r2SCAN predicts that SmMg3Rh2Ag2 [P4/mmm] has a mass per unit volume of 7.45 g/cm^3, an energy relative to competing phases of 23 meV/atom and a total density of states (TDOS) at E_F of 0.35 per eV per atom.

r2SCAN gives LiLaSiS4 [Ama2] a V/N of 22.0 A^3/atom.

HSE06 predicts that ThGe2O6 [C2/m] has a V/N of 12.3 A^3/atom.

PBE predicts that ThSbTe [P4/nmm] has a net magnetization of 0.00 μ_B/atom.